First-principles data

We ran r²SCAN on an O atom (bonded to 3 Ga; 2.65 Å from the defect) at an O vacancy (charge +2; the missing O was bonded to 3 Ga; nearest metals Ga at 2.1 Å, Ga at 2.6 Å, Ga at 2.7 Å, Ga at 3.1 Å and Ga at 3.4 Å) in In-Ga-O in the amorphous phase (In:Ga at. ratio 1:5) (remark: not checked against measurements; a learned potential made the glass; includes a lasting rearrangement of the glass; without the cell's charged background, about 0.2 eV higher per unit of positive charge; with the core hole its sign may differ) and found that its initial-state O 1s binding-energy shift (relative to its element's mean in the defect-free film) is 0.54 eV and its initial-state O 1s binding-energy shift (relative to the same atom without the defect) is 0.49 eV.
When an O atom (bonded to 1 In, 1 Ga and 1 Zn; 3.05 Å from the defect) at an O vacancy (charge 0; the missing O was bonded to 2 In and 2 Zn; nearest metals Zn at 1.5 Å, Zn at 1.9 Å, In at 1.9 Å, In at 2.4 Å and Ga at 3.5 Å) in a-InGaZnO<sub>4</sub> model prepared by cooling at 270 K/ps is calculated with r²SCAN (remark: not checked against measurements; a learned potential made the glass; with the core hole its sign may differ), the initial-state O 1s binding-energy shift (relative to its element's mean in the defect-free film) is -0.21 eV and the initial-state O 1s binding-energy shift (relative to the same atom without the defect) is -0.04 eV.
When an O atom (bonded to 3 In and 1 Zn; 2.70 Å from the defect) at interstitial H (charge +1; as a hydroxyl; nearest metals Zn at 2.4 Å, In at 2.5 Å, Zn at 2.5 Å, In at 2.6 Å and In at 2.6 Å) in amorphous In-Ga-Zn-O (In:Ga:Zn = 4:2:3) is calculated with r²SCAN (remark: not checked against measurements; a learned potential made the glass; without the cell's charged background, about 0.2 eV higher per unit of positive charge; with the core hole its sign may differ), the initial-state O 1s binding-energy shift (relative to its element's mean in the defect-free film) is -0.15 eV and the initial-state O 1s binding-energy shift (relative to the same atom without the defect) is 0.09 eV.
When an O atom (bonded to 2 In and 1 Ga; 2.96 Å from the defect) at interstitial H (charge -1; as a hydroxyl; nearest metals Ga at 2.4 Å, Ga at 2.5 Å, Ga at 2.5 Å, Ga at 2.7 Å and In at 3.3 Å) in amorphous In-Ga-Zn-O (In:Ga:Zn = 1:3:2) is calculated with r²SCAN (remark: not checked against measurements; a learned potential made the glass; it may ionize in a larger cell; metals trap two of the electrons, and in HSE06 such forms are almost never as stable as charge +1; without the cell's charged background, about 0.2 eV higher per unit of positive charge; with the core hole its sign may differ), the initial-state O 1s binding-energy shift (relative to its element's mean in the defect-free film) is -0.61 eV and the initial-state O 1s binding-energy shift (relative to the same atom without the defect) is -0.11 eV.
When an O atom (bonded to 3 In; 3.45 Å from the defect) at an O vacancy holding one H (charge +1; as H on metal; the missing O was bonded to 4 In; nearest metals In at 2.0 Å, In at 2.2 Å, In at 2.8 Å, In at 3.0 Å and In at 3.6 Å) in In-Zn-O in the amorphous phase (In:Zn at. ratio 5:1) is calculated with r²SCAN (remark: not checked against measurements; a learned potential made the glass; without the cell's charged background, about 0.2 eV higher per unit of positive charge; with the core hole its sign may differ), the initial-state O 1s binding-energy shift (relative to its element's mean in the defect-free film) is -0.04 eV and the initial-state O 1s binding-energy shift (relative to the same atom without the defect) is 0.08 eV.
When an O atom (bonded to 3 In and 1 Zn; 3.00 Å from the defect) at an O vacancy (charge +2; the missing O was bonded to 3 In and 1 Ga; nearest metals Ga at 2.1 Å, In at 2.5 Å, In at 2.5 Å, In at 2.6 Å and Zn at 2.8 Å) in amorphous In-Ga-Zn oxide (In:Ga:Zn = 4:1:1) is calculated with r²SCAN (remark: not checked against measurements; a learned potential made the glass; without the cell's charged background, about 0.2 eV higher per unit of positive charge; with the core hole its sign may differ), the initial-state O 1s binding-energy shift (relative to its element's mean in the defect-free film) is 0.19 eV and the initial-state O 1s binding-energy shift (relative to the same atom without the defect) is 0.24 eV.
When an O atom (bonded to 1 In, 1 Ga and 1 Zn; 1.82 Å from the defect) at interstitial H (charge +1; as a hydroxyl; nearest metals In at 2.5 Å, Zn at 2.7 Å, In at 2.8 Å, Ga at 2.9 Å and In at 3.1 Å) in amorphous In-Ga-Zn-O (In:Ga:Zn = 2:1:2) is calculated with r²SCAN (remark: not checked against measurements; a learned potential made the glass; without the cell's charged background, about 0.2 eV higher per unit of positive charge; with the core hole its sign may differ), the initial-state O 1s binding-energy shift (relative to its element's mean in the defect-free film) is 0.60 eV and the initial-state O 1s binding-energy shift (relative to the same atom without the defect) is 0.20 eV.
We ran r²SCAN on an O atom (bonded to 3 In and 1 Ga; to 2 In and 1 Ga without the defect; 3.04 Å from the defect) at an O vacancy holding one H (charge -1; as H on metal; the missing O was bonded to 3 In and 1 Zn; nearest metals Ga at 1.6 Å, In at 1.7 Å, In at 2.4 Å, Zn at 3.0 Å and In at 3.6 Å) in amorphous In-Ga-Zn oxide (In:Ga:Zn = 2:1:1) (remark: not checked against measurements; a learned potential made the glass; metals trap two of the electrons, and in HSE06 such forms are almost never as stable as charge +1; without the cell's charged background, about 0.2 eV higher per unit of positive charge; with the core hole its sign may differ) and found that its initial-state O 1s binding-energy shift (relative to its element's mean in the defect-free film) is 0.46 eV and its initial-state O 1s binding-energy shift (relative to the same atom without the defect) is 0.03 eV.
When an O atom (bonded to 2 In, 1 Ga and 1 Zn; 2.72 Å from the defect) at an O vacancy holding one H (charge -1; as H on metal; the missing O was bonded to 3 In and 1 Ga; nearest metals Ga at 2.3 Å, In at 2.3 Å, In at 2.4 Å, In at 2.5 Å and Zn at 3.1 Å) in amorphous In-Ga-Zn-O (In:Ga:Zn = 1:2:1) is calculated with r²SCAN (remark: not checked against measurements; a learned potential made the glass; it may ionize in a larger cell; metals trap two of the electrons, and in HSE06 such forms are almost never as stable as charge +1; includes a lasting rearrangement of the glass; without the cell's charged background, about 0.2 eV higher per unit of positive charge; with the core hole its sign may differ), the initial-state O 1s binding-energy shift (relative to its element's mean in the defect-free film) is 0.47 eV and the initial-state O 1s binding-energy shift (relative to the same atom without the defect) is -0.11 eV.